At the B3LYP-D4/C-PCM level, the intermediate in the aqueous oxidation of the Si-Ge bond of Si(GeH3)2(OH)-GeH3 (a cluster model of SiGe) by H2O2 with HCl (3 further explicit waters, etchant at 1 mol/L, its parts already together, multistep oxidation; at this point: adduct) shows an internuclear distance of the scissile Si–Ge bond to the leaving group of 2.405 angstrom.
At the B3LYP-D4/C-PCM level, the third transition state in the aqueous cleavage of the Si-Ge bond of Si(OH)3-GeH3 (a cluster model of SiGe) by HF2⁻ with NH4⁺ (3 further explicit waters, etchant at 1 mol/L, its parts already together, associative path; at this point: 2 H transfers) shows an internuclear distance of the scissile Si–Ge bond to the leaving group of 4.156 angstrom and a magnitude of the unstable-mode frequency of 1244 cm^-1.